| formula | case | theory | remark | relative enthalpy ΔH at 298 K (isolated reactants taken as zero) [kJ mol⁻¹] |
|---|---|---|---|---|
| the product complex of the gas-phase abstraction TiF4 + GeH3 → TiF3 + GeH3F | doublet | PBE0-D3(BJ)//ωB97X-D3(BJ) | not checked against measurements | -39.8 |
| intermediate of the gas-phase ligand exchange Rh(EtCp)(CO)2 + AlH3 → RhH(CO)2 + AlH2(EtCp) | spin singlet, original and newly formed bonds coexisting | PBE0-D3(BJ)//ωB97X-D3(BJ) | not checked against measurements | -63.5 |
| an intermediate of the gas-phase ligand exchange MoOF4 + Al(N(CH3)2)3 → MoO(N(CH3)2)F3 + Al(N(CH3)2)2F | singlet, with both the old and the new bonds | PBE0-D3(BJ)//ωB97X-D3(BJ) | not checked against measurements | -169.5 |
| pre-reaction complex of the gas-phase protolysis Nb(NH₂)₂Cl₃ + NH₃ → Nb(NH₂)₃Cl₂ + HCl | spin singlet | ωB97M-V//ωB97X-D3(BJ) | not checked against measurements | -96.3 |
| the reactant complex of the gas-phase oxidative addition Rh(EtCp) + CH3OH → RhH(CH3O)(EtCp) | triplet | PW6B95-D3(BJ)//ωB97X-D3(BJ) | not checked against measurements | -61.3 |
| reactant complex (RC) for the ligand-exchange reaction RuOF₄ + SiH₂Cl₂ → RuOClF₃ + SiH₂ClF in the gas phase | spin singlet | PBE0-D3(BJ)//ωB97X-D3(BJ) | not checked against measurements | -10.9 |